{"compound": "Hf₇P₄", "space_group": "C2/m, monoclinic", "method": "r²SCAN", "energy of formation [eV per atom]": -1.16}
{"compound": "Ti₂Rh₅Sn", "space_group": "Pbam, orthorhombic", "method": "r²SCAN", "energy of formation [eV per atom]": -0.79}
{"compound": "Cs₂(HTe)(SeH)", "space_group": "Pm, monoclinic", "method": "r²SCAN+rVV10", "energy of formation [eV per atom]": -0.75}
{"compound": "RbCeCo₂Cl₈", "space_group": "R3̄, rhombohedral", "method": "r²SCAN+U+rVV10", "energy of formation [eV per atom]": -1.73}
{"compound": "Cu₄PtO₅", "space_group": "P2/m, monoclinic", "method": "r²SCAN", "energy of formation [eV per atom]": -0.71}
{"compound": "K₃Sc₃SnSe₈", "space_group": "R3̄m, rhombohedral", "method": "r²SCAN+rVV10", "energy of formation [eV per atom]": -1.59}
{"compound": "Y3Cu2Ga", "space_group": "P4/mmm", "method": "r²SCAN", "energy of formation [eV per atom]": -0.37}
{"compound": "CaLa₂Y₃Te₆", "space_group": "C2/m, monoclinic", "method": "r²SCAN+rVV10", "energy of formation [eV per atom]": -1.71}